{"formula": "Ir", "sg": "Fm-3m", "case": "substrate-free layer, 1.09 nm thick, parallel to the (110) plane, 8 atomic planes, ordered array of 9.5 H adatoms per nm² on the upper surface, at 300 K, current flow in the [1-10] direction", "xc": "RPBE on rescaled r²SCAN geometries", "remark": "not checked against measurements; for the clean film: a lower magnetic state may have been missed; for the clean film: functionals differ widely on its moments", "ballistic conductance relative to the clean film along the same crystal direction": 0.973}
{"formula": "a rearranged form of amorphous SiO2 with OH, after adsorbing 4.1 HCl per nm²", "case": "1.45 nm² cell", "xc": "r²SCAN+rVV10", "remark": "a rebuilt layer, which a real surface needn't reach; one patch of a glass that a learned potential made", "Bader charge state (average net charge) of newly added H attached to 1 O [e]": 0.65, "average H–O bond length of added H bonded to 1 O [Å]": 0.995}
{"formula": "CaIn4Pd", "sg": "Cmcm", "case": "r2SCAN cell and atomic positions, with b > c > a", "xc": "r2SCAN meta-GGA", "G/A (ballistic) across (111) [×10¹⁵ S/m²]": 0.498}
{"formula": "TaN(10-11) surface reaction CH2NH* → CH2N* + H* (ε phase, N-terminated slab)", "xc": "r²SCAN+rVV10//rev-vdW-DF2", "remark": "not checked against measurements", "reaction energy with each species adsorbed separately [eV]": -0.40}